Relaxed structures from a DFT study of these cases:
- bis(N,N'-diisopropylacetamidinato)cobalt adsorbed on amorphous Si3N4 with 4.3 NH2 and 4.3 NH per nm²
- the reaction N-H* + Co(iPr-amd)2 → N-Co(iPr-amd)* + HiPr-amd (Co(iPr-amd)2 = bis(N,N'-diisopropylacetamidinato)cobalt) on amorphous Si3N4 with 4.3 NH2 and 4.3 NH per nm²

They can include metastable forms and reference structures, such as a clean host or a free molecule. Learned potentials proposed many of the starting structures, and made any amorphous part.

A slab (C16CoH90N96Si62, net moment 1 μB), relaxed in r2SCAN+rVV10 with the first 78 atoms held:
265
Lattice="14.8504 0 0 -0.2059 15.6823 0 0 0 32.5" pbc="T T F"
H 13.02 4.703 6
H 5.492 12.544 6
H 11.577 2.737 6.169
H 2.224 5.796 6.18
H 4.048 10.578 6.169
H 9.546 13.637 6.18
H 4.895 0.087 6.398
H 6.408 2.757 6.418
H 12.217 7.928 6.398
H 13.73 10.598 6.418
H 0.223 4.558 6.589
H 7.545 12.399 6.589
H 4.157 3.87 6.727
H 11.479 11.711 6.727
H 0.017 7.137 6.786
H 7.34 14.978 6.786
Si 12.192 3.86 6.898
Si 4.664 11.701 6.898
H 9.923 7.277 7.009
H 2.395 15.118 7.009
H 13.265 0.943 7.178
H 5.736 8.784 7.178
N 12.342 7.451 7.282
N 4.814 15.292 7.282
H 1.965 1.413 7.474
N 8.97 2.868 7.483
N 0.587 4.529 7.536
Si 2.178 5.07 7.478
H 9.287 9.254 7.474
N 1.441 10.709 7.483
N 7.909 12.37 7.536
Si 9.501 12.911 7.478
N 3.631 4.099 7.553
H 8.647 6.42 7.608
H 5.314 6.986 7.606
N 10.953 11.94 7.553
H 1.118 14.262 7.608
H 12.636 14.827 7.606
Si 7.124 2.7 7.714
N 10.98 4.927 7.706
Si 14.446 10.541 7.714
N 3.452 12.768 7.706
N 5.484 6.014 7.828
N 12.807 13.855 7.828
Si 10.975 6.671 7.867
Si 13.918 7.426 7.882
Si 3.447 14.512 7.867
Si 6.389 15.267 7.882
N 8.33 5.551 8.019
N 0.802 13.392 8.019
N 13.073 3.293 8.276
N 5.545 11.134 8.276
N 2.119 1.667 8.433
Si 9.514 4.366 8.401
N 9.441 9.508 8.433
Si 1.986 12.207 8.401
N 6.909 1.189 8.522
Si 13.011 1.568 8.501
N 14.232 9.03 8.522
Si 5.483 9.41 8.501
Si 4.238 5.205 8.708
Si 11.56 13.046 8.708
Si 14.318 4.451 8.774
Si 6.811 5.541 8.783
N 2.79 6.118 8.84
Si 6.79 12.292 8.774
Si 14.133 13.382 8.783
N 10.112 13.959 8.84
Si 9.845 1.893 8.914
N 6.641 3.792 8.904
Si 2.317 9.734 8.914
N 13.964 11.633 8.904
N 11.346 1.037 8.985
N 3.818 8.878 8.985
N 14.023 6.166 9.137
N 6.495 14.007 9.137
N 10.729 7.092 9.543
N 3.201 14.934 9.543
N 14.392 1.164 9.549
Si 3.14 1.027 9.627
Si 0.962 2.193 9.616
Si 10.463 8.869 9.628
N 6.861 9.01 9.56
Si 8.286 10.037 9.617
N 9.843 3.394 9.783
Si 2.905 7.546 9.836
N 2.333 11.232 9.787
Si 10.224 15.386 9.837
N 9.029 0.711 9.894
N 1.501 8.549 9.891
N 4.625 1.684 9.995
Si 5.542 3.097 10.038
N 0.434 3.786 10.009
N 11.948 9.525 9.999
Si 12.867 10.938 10.041
N 7.772 11.634 9.998
Si 7.382 1.085 10.216
Si 14.706 8.925 10.217
N 4.677 4.536 10.344
N 6.423 6.386 10.317
N 12.001 12.376 10.345
N 13.744 14.227 10.315
N 2.152 1.87 10.806
Si 13.802 6.341 10.827
N 9.474 9.711 10.808
Si 6.276 14.185 10.824
Si 14.513 0.035 10.892
Si 6.99 7.874 10.896
N 6.784 2.482 11.098
Si 11.026 6.259 11.104
N 14.114 10.324 11.097
Si 3.501 14.099 11.098
N 6.36 0.112 11.252
N 12.514 5.324 11.29
N 13.681 7.952 11.253
N 4.985 13.165 11.269
Si 10.172 3.414 11.436
Si 2.66 11.257 11.448
Si 5.722 5.37 11.511
N 3.528 7.371 11.453
Si 13.047 13.212 11.512
N 10.844 15.212 11.455
Si 4.932 1.017 11.611
Si 0.693 4.337 11.636
N 0.391 5.971 11.599
N 8.431 7.309 11.617
Si 12.253 8.856 11.616
Si 8.032 12.186 11.622
N 7.72 13.82 11.595
N 0.897 15.149 11.613
N 11.701 2.649 11.757
N 9.957 5.091 11.762
N 4.187 10.504 11.827
N 2.432 12.935 11.759
N 11.08 7.671 12.146
N 3.553 15.514 12.136
N 13.691 0.764 12.247
N 2.302 4.33 12.249
N 9.636 12.177 12.245
Si 11.947 0.954 12.253
Si 2.693 2.666 12.261
N 6.169 8.589 12.265
Si 4.419 8.791 12.271
Si 10.018 10.51 12.262
Si 12.713 3.937 12.378
N 7.166 4.754 12.377
Si 8.521 5.784 12.427
Si 5.214 11.823 12.397
N 14.491 12.596 12.378
Si 0.996 13.625 12.421
N 9.083 2.663 12.52
Si 7.443 3.07 12.543
Si 3.105 5.927 12.534
H 0.557 6.464 12.474
N 1.561 10.491 12.514
Si -0.077 10.913 12.543
Si 10.433 13.774 12.543
H 7.862 14.302 12.478
N 4.341 2.336 12.583
N 14.381 3.47 12.615
N 11.666 10.178 12.585
N 6.876 11.307 12.582
Si 2.15 0.117 12.825
Si 9.469 7.961 12.84
N 4.754 5.656 12.9
N 12.083 13.507 12.898
H 9.477 2.012 13.189
Si 7.173 9.725 13.225
H 1.975 9.913 13.237
N 1.628 1.696 13.307
Si 14.714 1.882 13.253
N 8.948 9.546 13.316
H 4.806 2.612 13.441
H 12.128 10.443 13.448
H 5.074 5.155 13.716
H 12.423 13.061 13.738
N 2.12 6.524 13.796
N 9.461 14.354 13.827
N 11.339 1.017 13.88
N 9 6.641 13.88
N 3.826 8.774 13.91
N 1.486 14.483 13.874
N 6.744 2.5 14.031
N 12.135 4.234 13.983
N 14.078 10.354 14.036
N 4.781 12.402 13.96
H 11.278 4.767 14.055
H 2.243 7.463 14.145
H 3.849 12.772 14.083
H 6.834 1.51 14.228
H 9.592 15.286 14.192
H 11.466 1.935 14.303
H 14.215 9.376 14.264
H 4.104 7.944 14.424
H 4.224 9.565 14.409
H 11.631 0.295 14.527
H 1.748 5.878 14.472
H 9.05 13.704 14.477
H 9.564 6.265 14.628
H 2.09 14.098 14.586
H 12.807 4.545 14.669
H 5.062 11.836 14.749
H 7.044 3.016 14.848
N 6.534 9.659 14.835
H 14.343 10.91 14.84
N 14.27 1.661 14.911
H 13.283 1.478 15.056
H 14.701 5.021 15.142
H 14.769 0.833 15.24
H 6.4 8.712 15.17
H 13.763 14.499 15.217
H 3.27 2.65 15.348
H 7.137 10.131 15.499
H 2.066 3.899 15.558
H 14.699 6.681 15.773
C 2.972 3.477 15.994
H 3.762 4.235 15.992
C 14.751 5.626 16.052
H 3.456 0.342 16.301
H 13.343 13.16 16.295
C 13.604 14.222 16.261
H 9.977 1.129 16.441
H 10.907 4.676 16.55
H 0.871 5.446 16.515
H 0.841 14.084 16.504
H 12.696 5.669 16.573
H 12.76 14.793 16.646
H 10.764 15.361 16.607
C 13.623 5.273 17.012
C 0.007 14.494 17.088
C 2.924 0.056 17.213
C 10.428 0.446 17.165
Co 14.398 2.065 17.215
N 13.489 3.836 17.163
H 2.576 14.661 17.204
N 0.409 0.242 17.264
C 1.617 0.795 17.313
N 12.395 1.951 17.411
N 1.521 2.111 17.435
C 2.686 2.969 17.41
C 12.305 3.281 17.353
C 11.015 4.053 17.44
H 10.154 3.39 17.483
H 3.562 2.39 17.731
H 9.422 15.631 17.72
H 3.57 0.301 18.057
C 11.361 1.197 18.115
H 1.614 4.672 18.189
H 13.93 7.052 18.226
H 10.989 4.717 18.306
H -0.133 12.687 18.293
C 2.514 4.102 18.414
H 3.369 4.781 18.396
C 13.815 5.973 18.359
C -0.007 13.764 18.433
H 12.361 15.162 18.628
H 10.742 1.897 18.69
H 14.704 5.589 18.861
H 12.962 5.798 19.016
H 0.931 13.934 18.964
C 11.987 0.25 19.131
H 14.037 14.126 19.071
H 2.405 3.701 19.423
H 11.008 15.443 19.728
H 12.659 0.791 19.799

A slab (H56N92Si62), relaxed in r2SCAN+rVV10 with the first 78 atoms held:
210
Lattice="14.8504 0 0 -0.2059 15.6823 0 0 0 32.5" pbc="T T F"
H 13.02 4.703 6
H 5.492 12.544 6
H 11.577 2.737 6.169
H 2.224 5.796 6.18
H 4.048 10.578 6.169
H 9.546 13.637 6.18
H 4.895 0.087 6.398
H 6.408 2.757 6.418
H 12.217 7.928 6.398
H 13.73 10.598 6.418
H 0.223 4.558 6.589
H 7.545 12.399 6.589
H 4.157 3.87 6.727
H 11.479 11.711 6.727
H 0.017 7.137 6.786
H 7.34 14.978 6.786
Si 12.192 3.86 6.898
Si 4.664 11.701 6.898
H 9.923 7.277 7.009
H 2.395 15.118 7.009
H 13.265 0.943 7.178
H 5.736 8.784 7.178
N 12.342 7.451 7.282
N 4.814 15.292 7.282
H 1.965 1.413 7.474
N 8.97 2.868 7.483
N 0.587 4.529 7.536
Si 2.178 5.07 7.478
H 9.287 9.254 7.474
N 1.441 10.709 7.483
N 7.909 12.37 7.536
Si 9.501 12.911 7.478
N 3.631 4.099 7.553
H 8.647 6.42 7.608
H 5.314 6.986 7.606
N 10.953 11.94 7.553
H 1.118 14.262 7.608
H 12.636 14.827 7.606
Si 7.124 2.7 7.714
N 10.98 4.927 7.706
Si 14.446 10.541 7.714
N 3.452 12.768 7.706
N 5.484 6.014 7.828
N 12.807 13.855 7.828
Si 10.975 6.671 7.867
Si 13.918 7.426 7.882
Si 3.447 14.512 7.867
Si 6.389 15.267 7.882
N 8.33 5.551 8.019
N 0.802 13.392 8.019
N 13.073 3.293 8.276
N 5.545 11.134 8.276
N 2.119 1.667 8.433
Si 9.514 4.366 8.401
N 9.441 9.508 8.433
Si 1.986 12.207 8.401
N 6.909 1.189 8.522
Si 13.011 1.568 8.501
N 14.232 9.03 8.522
Si 5.483 9.41 8.501
Si 4.238 5.205 8.708
Si 11.56 13.046 8.708
Si 14.318 4.451 8.774
Si 6.811 5.541 8.783
N 2.79 6.118 8.84
Si 6.79 12.292 8.774
Si 14.133 13.382 8.783
N 10.112 13.959 8.84
Si 9.845 1.893 8.914
N 6.641 3.792 8.904
Si 2.317 9.734 8.914
N 13.964 11.633 8.904
N 11.346 1.037 8.985
N 3.818 8.878 8.985
N 14.023 6.166 9.137
N 6.495 14.007 9.137
N 10.729 7.092 9.543
N 3.201 14.934 9.543
Si 3.136 1.026 9.63
N 14.39 1.166 9.555
Si 0.961 2.192 9.614
Si 10.462 8.869 9.627
N 6.861 9.011 9.56
Si 8.286 10.038 9.617
N 9.849 3.393 9.784
Si 2.903 7.545 9.837
N 2.334 11.23 9.786
Si 10.226 15.387 9.84
N 9.029 0.712 9.896
N 1.5 8.549 9.89
N 4.62 1.686 9.999
Si 5.541 3.096 10.039
N 0.448 3.79 9.995
N 11.947 9.524 9.997
Si 12.865 10.938 10.04
N 7.772 11.635 9.998
Si 7.381 1.085 10.216
Si 14.705 8.925 10.216
N 4.678 4.536 10.344
N 6.421 6.387 10.317
N 12.002 12.377 10.345
N 13.746 14.229 10.316
N 2.143 1.864 10.81
Si 13.804 6.342 10.824
N 9.474 9.71 10.808
Si 6.274 14.185 10.825
Si 14.519 0.036 10.9
Si 6.988 7.874 10.895
N 6.788 2.484 11.094
Si 11.026 6.259 11.104
N 14.11 10.321 11.096
Si 3.497 14.098 11.099
N 6.356 0.113 11.251
N 12.516 5.325 11.288
N 13.681 7.951 11.255
N 4.983 13.164 11.267
Si 10.17 3.415 11.441
Si 2.66 11.254 11.448
Si 5.72 5.371 11.511
N 3.519 7.367 11.457
Si 13.05 13.211 11.511
N 10.847 15.216 11.457
Si 4.925 1.012 11.613
Si 0.701 4.337 11.619
N 0.4 5.974 11.588
N 8.43 7.31 11.615
Si 12.253 8.857 11.614
Si 8.03 12.188 11.623
N 7.717 13.821 11.598
N 0.9 15.146 11.621
N 11.692 2.65 11.79
N 9.954 5.092 11.76
N 4.185 10.501 11.832
N 2.429 12.931 11.756
N 11.081 7.671 12.145
N 3.549 15.51 12.14
N 2.304 4.324 12.246
N 9.634 12.178 12.244
N 13.699 0.766 12.257
Si 11.956 0.946 12.27
Si 2.687 2.656 12.266
N 6.165 8.586 12.265
Si 4.415 8.787 12.273
Si 10.017 10.511 12.262
Si 12.726 3.935 12.368
N 7.163 4.755 12.378
Si 8.519 5.786 12.426
Si 5.213 11.824 12.397
N 14.491 12.591 12.374
Si 0.996 13.62 12.427
N 9.082 2.672 12.532
Si 7.437 3.071 12.543
Si 3.102 5.919 12.536
H 0.56 6.464 12.463
N 1.559 10.485 12.51
Si -0.078 10.909 12.539
Si 10.436 13.774 12.547
H 7.865 14.307 12.478
N 4.339 2.335 12.583
N 14.389 3.466 12.577
N 11.664 10.178 12.584
N 6.875 11.305 12.578
Si 2.147 0.107 12.846
Si 9.468 7.961 12.838
N 4.752 5.66 12.901
N 12.086 13.506 12.896
H 9.454 1.99 13.18
Si 7.171 9.724 13.223
H 1.971 9.905 13.231
N 1.627 1.691 13.327
Si 14.707 1.881 13.264
N 8.946 9.546 13.315
H 12.13 10.449 13.443
H 4.79 2.586 13.457
H 5.08 5.157 13.714
H 12.435 13.076 13.739
N 2.117 6.487 13.82
N 9.463 14.366 13.823
N 11.396 0.976 13.919
N 9 6.642 13.878
N 3.821 8.757 13.912
N 1.485 14.467 13.878
N 6.739 2.49 14.028
N 12.196 4.254 14
N 14.077 10.346 14.032
N 4.786 12.411 13.956
H 11.263 4.647 14.06
H 3.869 12.816 14.076
H 6.814 1.494 14.2
H 2.234 7.415 14.198
H 9.695 15.269 14.218
H 11.509 1.913 14.297
H 14.211 9.367 14.253
H 4.113 7.926 14.416
H 4.216 9.546 14.416
H 11.896 0.337 14.528
H 12.824 4.843 14.533
H 1.71 5.82 14.455
H 9.063 13.713 14.478
H 9.575 6.263 14.616
H 2.04 14.092 14.631
H 5.05 11.844 14.75
H 7.077 2.977 14.848
N 6.53 9.656 14.833
H 14.348 10.896 14.837
N 14.225 1.746 14.906
H 13.437 2.296 15.214
H 6.403 8.707 15.167
H 7.131 10.131 15.497
H 0.143 1.838 15.554

A slab (H56N92Si62), relaxed in r2SCAN+rVV10 with the first 78 atoms held:
210
Lattice="14.8504 0 0 -0.2059 15.6823 0 0 0 32.5" pbc="T T F"
H 13.02 4.703 6
H 5.492 12.544 6
H 11.577 2.737 6.169
H 2.224 5.796 6.18
H 4.048 10.578 6.169
H 9.546 13.637 6.18
H 4.895 0.087 6.398
H 6.408 2.757 6.418
H 12.217 7.928 6.398
H 13.73 10.598 6.418
H 0.223 4.558 6.589
H 7.545 12.399 6.589
H 4.157 3.87 6.727
H 11.479 11.711 6.727
H 0.017 7.137 6.786
H 7.34 14.978 6.786
Si 12.192 3.86 6.898
Si 4.664 11.701 6.898
H 9.923 7.277 7.009
H 2.395 15.118 7.009
H 13.265 0.943 7.178
H 5.736 8.784 7.178
N 12.342 7.451 7.282
N 4.814 15.292 7.282
H 1.965 1.413 7.474
N 8.97 2.868 7.483
N 0.587 4.529 7.536
Si 2.178 5.07 7.478
H 9.287 9.254 7.474
N 1.441 10.709 7.483
N 7.909 12.37 7.536
Si 9.501 12.911 7.478
N 3.631 4.099 7.553
H 8.647 6.42 7.608
H 5.314 6.986 7.606
N 10.953 11.94 7.553
H 1.118 14.262 7.608
H 12.636 14.827 7.606
Si 7.124 2.7 7.714
N 10.98 4.927 7.706
Si 14.446 10.541 7.714
N 3.452 12.768 7.706
N 5.484 6.014 7.828
N 12.807 13.855 7.828
Si 10.975 6.671 7.867
Si 13.918 7.426 7.882
Si 3.447 14.512 7.867
Si 6.389 15.267 7.882
N 8.33 5.551 8.019
N 0.802 13.392 8.019
N 13.073 3.293 8.276
N 5.545 11.134 8.276
N 2.119 1.667 8.433
Si 9.514 4.366 8.401
N 9.441 9.508 8.433
Si 1.986 12.207 8.401
N 6.909 1.189 8.522
Si 13.011 1.568 8.501
N 14.232 9.03 8.522
Si 5.483 9.41 8.501
Si 4.238 5.205 8.708
Si 11.56 13.046 8.708
Si 14.318 4.451 8.774
Si 6.811 5.541 8.783
N 2.79 6.118 8.84
Si 6.79 12.292 8.774
Si 14.133 13.382 8.783
N 10.112 13.959 8.84
Si 9.845 1.893 8.914
N 6.641 3.792 8.904
Si 2.317 9.734 8.914
N 13.964 11.633 8.904
N 11.346 1.037 8.985
N 3.818 8.878 8.985
N 14.023 6.166 9.137
N 6.495 14.007 9.137
N 10.729 7.092 9.543
N 3.201 14.934 9.543
Si 3.139 1.027 9.627
N 14.389 1.165 9.557
Si 0.961 2.193 9.616
Si 10.461 8.867 9.627
N 6.86 9.009 9.559
Si 8.285 10.036 9.616
N 9.853 3.392 9.786
Si 2.903 7.546 9.837
N 2.334 11.232 9.788
Si 10.225 15.387 9.838
N 9.028 0.708 9.889
N 1.5 8.55 9.891
N 4.623 1.684 9.998
Si 5.543 3.096 10.039
N 0.44 3.787 10.004
N 11.946 9.524 9.998
Si 12.866 10.937 10.039
N 7.771 11.632 9.997
Si 7.383 1.084 10.216
Si 14.704 8.925 10.216
N 4.678 4.535 10.343
N 6.42 6.386 10.316
N 12.001 12.375 10.344
N 13.744 14.227 10.316
N 2.15 1.869 10.806
Si 13.798 6.341 10.824
N 9.472 9.708 10.807
Si 6.271 14.185 10.823
Si 14.512 0.033 10.897
Si 6.989 7.872 10.895
N 6.79 2.483 11.093
Si 11.024 6.256 11.1
N 14.112 10.323 11.095
Si 3.495 14.101 11.101
N 6.358 0.112 11.252
N 12.51 5.321 11.271
N 13.68 7.952 11.254
N 4.981 13.166 11.269
Si 10.181 3.414 11.444
Si 5.721 5.369 11.511
N 3.519 7.37 11.457
Si 2.657 11.258 11.451
Si 13.045 13.211 11.511
N 10.842 15.212 11.458
Si 4.929 1.014 11.614
Si 0.695 4.335 11.63
N 0.388 5.97 11.598
N 8.431 7.307 11.613
Si 12.249 8.853 11.614
Si 8.029 12.184 11.62
N 7.716 13.817 11.592
N 0.898 15.154 11.619
N 11.709 2.66 11.801
N 9.957 5.092 11.763
N 4.183 10.504 11.835
N 2.426 12.937 11.76
N 11.079 7.668 12.145
N 3.549 15.514 12.141
N 2.305 4.331 12.241
N 9.633 12.174 12.242
N 13.686 0.75 12.261
Si 11.937 0.954 12.271
Si 2.695 2.666 12.257
N 6.166 8.588 12.263
Si 4.415 8.788 12.273
Si 10.015 10.507 12.261
Si 12.725 3.964 12.396
N 7.163 4.752 12.375
Si 8.519 5.781 12.425
Si 5.212 11.825 12.398
N 14.488 12.595 12.376
Si 0.992 13.628 12.426
N 9.084 2.644 12.507
Si 7.449 3.067 12.539
Si 3.102 5.924 12.535
H 0.545 6.463 12.472
N 1.557 10.493 12.517
Si -0.081 10.912 12.54
Si 10.429 13.77 12.542
H 7.858 14.306 12.47
N 4.346 2.342 12.579
N 14.393 3.464 12.607
N 11.663 10.175 12.584
N 6.874 11.305 12.579
Si 2.147 0.121 12.84
Si 9.466 7.958 12.839
N 4.752 5.662 12.9
N 12.08 13.504 12.899
Si 14.699 1.868 13.239
H 9.506 2.089 13.243
Si 7.17 9.724 13.222
H 1.967 9.904 13.232
N 1.629 1.708 13.314
N 8.945 9.543 13.315
H 12.125 10.446 13.444
H 4.797 2.585 13.455
H 5.078 5.161 13.714
H 12.41 13.02 13.721
N 2.12 6.492 13.819
N 9.463 14.337 13.831
N 11.33 0.972 13.902
N 8.995 6.64 13.878
N 3.826 8.755 13.912
N 1.473 14.484 13.879
N 6.756 2.502 14.033
N 12.194 4.411 13.976
N 14.066 10.349 14.029
N 4.788 12.417 13.958
H 11.491 5.129 14.059
H 3.872 12.828 14.071
H 6.884 1.517 14.24
H 2.228 7.423 14.193
H 14.145 9.358 14.226
H 9.528 15.282 14.176
H 11.662 1.811 14.375
H 1.692 5.83 14.446
H 4.112 7.92 14.412
H 4.227 9.539 14.419
H 8.968 13.693 14.426
H 11.609 0.176 14.462
H 9.544 6.257 14.633
H 2.038 14.107 14.625
H 12.896 4.486 14.696
H 5.037 11.84 14.75
N 14.102 1.723 14.849
H 7.056 3.034 14.84
N 6.527 9.66 14.832
H 14.378 10.862 14.844
H 13.844 0.779 15.101
H 6.408 8.713 15.172
H 14.747 2.068 15.548
H 7.123 10.145 15.492

A slab (C8CoH72N94Si62, net moment 3 μB), relaxed in r2SCAN+rVV10 with the first 78 atoms held:
237
Lattice="14.8504 0 0 -0.2059 15.6823 0 0 0 32.5" pbc="T T F"
H 13.02 4.703 6
H 5.492 12.544 6
H 11.577 2.737 6.169
H 2.224 5.796 6.18
H 4.048 10.578 6.169
H 9.546 13.637 6.18
H 4.895 0.087 6.398
H 6.408 2.757 6.418
H 12.217 7.928 6.398
H 13.73 10.598 6.418
H 0.223 4.558 6.589
H 7.545 12.399 6.589
H 4.157 3.87 6.727
H 11.479 11.711 6.727
H 0.017 7.137 6.786
H 7.34 14.978 6.786
Si 12.192 3.86 6.898
Si 4.664 11.701 6.898
H 9.923 7.277 7.009
H 2.395 15.118 7.009
H 13.265 0.943 7.178
H 5.736 8.784 7.178
N 12.342 7.451 7.282
N 4.814 15.292 7.282
H 1.965 1.413 7.474
N 8.97 2.868 7.483
N 0.587 4.529 7.536
Si 2.178 5.07 7.478
H 9.287 9.254 7.474
N 1.441 10.709 7.483
N 7.909 12.37 7.536
Si 9.501 12.911 7.478
N 3.631 4.099 7.553
H 8.647 6.42 7.608
H 5.314 6.986 7.606
N 10.953 11.94 7.553
H 1.118 14.262 7.608
H 12.636 14.827 7.606
Si 7.124 2.7 7.714
N 10.98 4.927 7.706
Si 14.446 10.541 7.714
N 3.452 12.768 7.706
N 5.484 6.014 7.828
N 12.807 13.855 7.828
Si 10.975 6.671 7.867
Si 13.918 7.426 7.882
Si 3.447 14.512 7.867
Si 6.389 15.267 7.882
N 8.33 5.551 8.019
N 0.802 13.392 8.019
N 13.073 3.293 8.276
N 5.545 11.134 8.276
N 2.119 1.667 8.433
Si 9.514 4.366 8.401
N 9.441 9.508 8.433
Si 1.986 12.207 8.401
N 6.909 1.189 8.522
Si 13.011 1.568 8.501
N 14.232 9.03 8.522
Si 5.483 9.41 8.501
Si 4.238 5.205 8.708
Si 11.56 13.046 8.708
Si 14.318 4.451 8.774
Si 6.811 5.541 8.783
N 2.79 6.118 8.84
Si 6.79 12.292 8.774
Si 14.133 13.382 8.783
N 10.112 13.959 8.84
Si 9.845 1.893 8.914
N 6.641 3.792 8.904
Si 2.317 9.734 8.914
N 13.964 11.633 8.904
N 11.346 1.037 8.985
N 3.818 8.878 8.985
N 14.023 6.166 9.137
N 6.495 14.007 9.137
N 10.729 7.092 9.543
N 3.201 14.934 9.543
Si 3.136 1.028 9.631
N 14.387 1.168 9.555
Si 0.961 2.191 9.616
Si 10.462 8.869 9.626
N 6.861 9.007 9.559
Si 8.284 10.033 9.616
N 9.865 3.391 9.788
Si 2.904 7.546 9.836
N 2.334 11.231 9.787
Si 10.223 15.385 9.838
N 9.028 0.713 9.897
N 1.5 8.549 9.89
N 4.622 1.685 10.004
Si 5.544 3.095 10.043
N 0.448 3.79 9.994
N 11.946 9.524 9.998
Si 12.865 10.939 10.038
N 7.77 11.63 9.995
Si 7.378 1.084 10.218
Si 14.707 8.928 10.217
N 4.68 4.536 10.345
N 6.427 6.383 10.318
N 11.999 12.375 10.342
N 13.741 14.231 10.316
N 2.145 1.866 10.81
Si 13.81 6.35 10.819
N 9.471 9.703 10.808
Si 6.264 14.187 10.823
Si 14.515 0.039 10.904
Si 6.989 7.872 10.897
N 6.799 2.487 11.093
Si 11.02 6.262 11.1
N 14.108 10.323 11.096
Si 3.486 14.101 11.104
N 6.351 0.114 11.256
N 12.517 5.334 11.279
N 13.682 7.954 11.257
N 4.974 13.167 11.27
Si 10.169 3.415 11.452
Si 5.723 5.368 11.513
N 3.527 7.369 11.452
Si 2.656 11.255 11.45
Si 13.042 13.213 11.509
N 10.838 15.201 11.453
Si 4.913 1.009 11.62
Si 0.71 4.348 11.612
N 0.408 5.985 11.575
N 8.431 7.308 11.618
Si 12.253 8.86 11.615
Si 8.023 12.183 11.617
N 7.711 13.817 11.59
N 0.899 15.144 11.613
N 9.953 5.095 11.756
N 4.183 10.504 11.835
N 2.422 12.931 11.762
N 11.691 2.652 11.853
N 3.536 15.511 12.147
N 2.308 4.329 12.241
N 11.085 7.667 12.151
N 9.628 12.168 12.232
N 13.701 0.767 12.26
Si 11.956 0.918 12.282
Si 2.676 2.656 12.275
Si 12.738 3.948 12.338
N 6.166 8.588 12.264
Si 4.416 8.789 12.272
Si 10.013 10.505 12.26
N 7.165 4.751 12.384
Si 8.518 5.783 12.43
H 0.583 6.477 12.447
Si 5.208 11.827 12.4
N 14.482 12.592 12.376
Si 0.987 13.624 12.427
N 9.086 2.678 12.55
Si 3.109 5.922 12.532
N 1.554 10.481 12.508
Si -0.081 10.911 12.541
Si 10.422 13.759 12.539
H 7.848 14.3 12.472
N 4.333 2.338 12.587
Si 7.437 3.064 12.551
N 14.389 3.497 12.572
N 11.661 10.178 12.584
N 6.871 11.306 12.58
Si 2.124 0.12 12.848
Si 9.467 7.959 12.843
N 4.757 5.662 12.902
N 12.072 13.498 12.895
H 9.484 2.008 13.2
Si 7.168 9.725 13.224
H 1.969 9.913 13.237
N 1.603 1.7 13.325
Si 14.67 1.923 13.306
N 8.944 9.544 13.316
H 4.775 2.579 13.467
H 12.121 10.435 13.451
H 5.082 5.159 13.716
H 12.413 13.046 13.73
N 2.116 6.504 13.796
N 9.447 14.296 13.839
N 11.341 0.865 13.903
N 9.004 6.64 13.881
N 3.822 8.76 13.911
N 1.457 14.479 13.88
N 6.737 2.471 14.029
N 12.197 4.461 13.971
N 14.077 10.345 14.035
N 4.786 12.423 13.957
H 11.186 4.384 14.054
H 12.394 5.454 14.094
H 3.882 12.858 14.07
H 6.776 1.468 14.17
H 2.227 7.435 14.17
H 9.488 15.227 14.22
H 14.248 9.375 14.272
H 11.865 1.559 14.44
H 1.692 5.848 14.43
H 4.103 7.925 14.416
H 4.224 9.544 14.416
H 8.924 13.632 14.387
H 11.362 15.668 14.36
H 9.568 6.253 14.624
H 2.001 14.112 14.646
N 13.983 1.994 14.845
N 6.526 9.661 14.832
H 14.32 10.916 14.834
H 5.031 11.853 14.755
H 7.121 2.915 14.854
H 6.403 8.715 15.173
H 14.095 1.158 15.41
H 9.31 3.938 15.428
H 7.119 10.147 15.495
Co 13.079 3.479 15.596
H 14.687 6.547 15.792
H 9.999 1.546 15.855
H 0.906 5.199 16.215
C 9.168 4.082 16.505
C 0.392 6.081 16.61
H 8.121 3.868 16.743
H 9.353 5.133 16.74
C 9.85 1.707 16.925
N 11.502 3.49 17.008
H 1.141 6.785 16.976
N 13.362 4.691 17.145
H 8.825 1.43 17.181
C 10.117 3.164 17.279
H 10.533 1.049 17.464
C 12.143 4.464 17.64
C 14.299 5.632 17.716
H 13.774 6.519 18.103
H 9.903 3.284 18.35
H 11.373 6.308 18.392
H 0.796 4.135 18.482
C 11.573 5.296 18.755
C 0.245 4.999 18.86
H 10.644 4.889 19.145
H 0.957 5.709 19.287
H 12.286 5.387 19.575
H 14.437 4.651 19.657
